HSE06 ΔSCF on r2SCAN+rVV10 geometries predicts that a C atom (bonded to 2 H, N and C) of intact adsorbed (3-dimethylaminopropyl)dimethylindium on a-InGaZnO4 with OH coverage of 6.9 nm⁻² (adsorbate coverage of 0.86 per nm²) (remark: its lab check passed, but had no case like this; one small patch, and a learned potential made the glass; the surface is metastable, as it has a lower form; partly dissociated, with a bond stretched by over 18%; a bond of the surface opens) has a BE(C 1s) relative to E_vac of the surface prior to adsorption (single-line experimental calibration) of 290.44 eV.
r²SCAN gives an O atom (bonded to 1 In and 2 Ga; 3.98 Å from the defect) at interstitial H (charge +1; as a hydroxyl; nearest metals Ga at 2.5 Å, In at 2.6 Å, In at 2.9 Å, Ga at 3.1 Å and Ga at 3.2 Å) in amorphous indium-gallium oxide (1:1 In:Ga) (remark: such values missed their lab check; a learned potential made the glass) an electric quadrupole coupling constant C_Q of the O-17 nucleus of 6.62 MHz and a η (EFG) of 0.33.
r2SCAN ΔSCF gives B on Al's site next to Y on Al's site in wurtzite AlN (space group P63mc) (charge 0, atom: B with 3 N at 1.47 to 1.55 Å, part of the defect) (remark: such values missed their lab check, which had only other elements) a B 1s BE shift referenced to the boron-on-aluminum defect with charge 0 of -0.20 eV, a B 1s initial-state CLS vs. B_Al (q = 0) of -0.34 eV and a core-hole screening contribution to the B 1s binding-energy shift with respect to substitutional B_Al with charge 0 of 0.14 eV.
r²SCAN gives the Cl_O defect in a-In-Ga-Zn-O with a cation ratio of In:Ga:Zn = 3:1:1 (charge +1, as a chloride ion, with Cl bonded to In at 2.59 Å, In at 2.71 Å, In at 2.92 Å, In at 2.97 Å) (remark: a learned potential made the glass) a highest local vibrational mode frequency of the defect (harmonic, frozen host) of 242 1/cm and a Bader charge on that Cl atom of -0.66 e.
ωB97M-V//r2SCAN+rVV10 gives the reaction La* + 3 Cl* + PEt3(g) → La vacancy + LaCl3(PEt3)(g) at a top La atom (originally bonded to 8 Cl) on LaCl3(10-10) (1.96 nm² cell) (remark: not checked against measurements) an energy change of the overall reaction per etched atom of 4.08 eV.
HSE06 gives a nearest-neighbor O_i–Sn_In pair in bixbyite indium oxide (charge 0, spin 1/2, on the In site with 6 O at a mean 2.19 Å, about C1 symmetry, nucleus: O with 1 Sn at 2.04 Å, 1 In at 2.11 Å and 1 O at 2.14 Å, part of the defect and with the most spin) (remark: this charge is never the stable one) a spin-up minus spin-down p occupation in the atom's PAW sphere of 0.511 electrons.
binary-encounter-Bethe (BEB) theory on G0W0 levels//ωB97X-D3(BJ) predicts that gaseous CF3COOH (name: trifluoroacetic acid) (remark: this method missed its lab check) has a total electron ionization (EI) cross-section maximum of 9.62 Å².
rev-vdW-DF2//r2SCAN+rVV10 gives the reaction N2H4 → NHNH2* + H* (dissociative adsorption) on clean monoclinic HfO2 (-111) surface (A_cell = 1.31 nm²) (remark: r2SCAN+rVV10 missed its lab check on barriers; a higher saddle may lie on the way) an activation energy from the adsorbed state of 0.88 eV, a relative energy of the TS (separated reactants = 0) of -1.06 eV and an activation energy of the backward reaction of 0.00 eV.
HSE06 predicts that W_In in tetragonal ordered In0.5Al0.5P (space group No. 115) (remark: spin-orbit coupling matters here, and is left out; less sure for a partly filled d or f shell; a charge may not be stable) has a (2+/+) CTL above the VBM of 0.10 eV and a (2+/+) CTL below the CBM of 2.17 eV.
RPBE//rev-vdW-DF2 predicts that the reaction CH3CH(CH3)OH* → CH3C(CH3)OH* + H* on Ir(111) precovered with 3.1 acac per nm² (1.61 nm² cell, acac: acetylacetonate) (remark: the layer has a lower arrangement that the search missed; the layer rearranges into a higher form than its reference, and a lower one may exist; the search may have missed a lower arrangement of the layer; a lower path, on which other bonds change too, may exist; the barrier may be too low, as DFT didn't follow the whole path) has an apparent activation energy relative to the gas-phase reactant of 3.23 eV.
r²SCAN gives the 10 O atoms (those within 4 Å of the defect) at interstitial H (charge -1; as H on metal; nearest metals In at 1.8 Å, Zn at 2.4 Å, Zn at 2.5 Å, In at 2.8 Å and Zn at 3.0 Å) in amorphous phase of In-Ga-Zn-O with 2:1:3 cation stoichiometry (remark: not checked against measurements; a learned potential made the glass; usually not the lowest form at this charge; without the cell's charged background, about 0.2 eV higher per unit of positive charge) a mean initial-state O 1s core-level shift (CLS) in binding energy vs. the same atoms without the defect of -0.08 eV.
HISS predicts that a Si vacancy near the interface of HfO2/SiO2 on Si(110) (2.8 Å into the Si from interface 1, the upper (110) face of Si against SiO2, at a site bonded to 4 Si) (remark: one site in one model; the same calculation in HSE06 missed its lab check) has an effective electron correlation energy, U_eff, of the defect in charge state -1 of -0.16 eV.
r2SCAN+rVV10//rev-vdW-DF2 gives the reaction AlH(hfac)* → Al(hfac)* + H* on Cu(111) (hfac: hexafluoroacetylacetonate) (remark: this method puts whole depositions too far uphill) a reaction energy at infinite separation of the adsorbed species of -0.07 eV.
binary-encounter-Bethe (BEB) theory on Hartree-Fock orbitals with an ωB97M-V threshold predicts that gaseous SnF4(CO) (name: carbonyltetrafluorotin) (remark: this method missed its lab check) has a total electron ionization (EI) cross-section maximum of 8.66 Å².
r²SCAN predicts that Se_F in rutile magnesium fluoride (remark: the spin is unsure) has a number of singly occupied orbitals in the +5 charge state of 0.0, a number of singly occupied orbitals in the +4 charge state of 1, a number of singly occupied orbitals in the +3 charge state of 0.0, a number of singly occupied orbitals in the +2 charge state of 1, a number of singly occupied orbitals in the +1 charge state of 2 and a number of singly occupied orbitals in the 0 charge state of 1.
HSE06 gives F on O's site next to Mg on Hf's site in HfZrO4 (space group Pc) (polar orthorhombic phase, Hf and Zr in alternate (001) planes, charge 0, spin 1/2, on the O site with 1 Hf and 2 Zr at a mean 2.11 Å, about C1 symmetry, nucleus: O with 2 Zr at 2.05 to 2.15 Å and 1 Hf at 2.13 Å, 2.78 Å from the atom with the most spin) (remark: this charge is never the stable one) a ¹⁷O hyperfine coupling (Axx + Ayy + Azz)/3 of -5.33 MHz, an A_dip(¹⁷O) (A∥ = A_iso + 2A_dip) of -3.96 MHz, a ¹⁷O NQCC of 2.19 MHz, a quadrupole asymmetry parameter of 0.70, a spin density integrated over the atom's Voronoi cell of 0.020 electrons and a s-projected spin magnetization within the atom's PAW sphere of 0.001 electrons.